{"compound": "gaseous SbI2", "system": "name: antimony diiodide", "method": "ωB97M-V//ωB97X-D3(BJ)", "Sb 5p share of the orbital emptied by vertical ionization [%]": 72, "I 5p share of the orbital emptied by vertical ionization [%]": 26, "root-mean-square radius of the orbital emptied by vertical ionization [Å]": 2.1}
{"compound": "Ge–Sn bond cleavage in GeF3-SnH3 (a cluster model of GeSn) by HF in aqueous solution", "system": "plus 3 explicit H2O, etchant conc. 1 M, proceeding associatively", "method": "ωB97M-V/C-PCM//B3LYP-D4", "remark": "this method missed its lab check; the change with temperature is unreliable", "log10 of the Eyring rate per bond in s⁻¹ (80 °C, 1 mol/L of etchant)": -16.8}
{"compound": "parallel-aligned 2L InSe under interlayer sliding from AbbA-BccB to AbbA-CaaC stacking", "system": "under +2% biaxial strain, stacking listed bottom to top, anions in uppercase", "method": "r2SCAN+rVV10", "remark": "not checked against measurements", "peak interlayer shear stress [MPa]": 325, "2D elastic constant C11 of one layer [N/m]": 52.9, "2D elastic constant C12 of one layer [N/m]": 13.4}
{"compound": "ordered Hf0.5Zr0.5O2", "space_group": "P21", "system": "magnesium at the hafnium position, ordered phase of the alloy", "method": "DD-RSH-CAM", "transition level above valence band (0/-2) [eV]": 2.13, "transition level below conduction band (0/-2) [eV]": 4.61}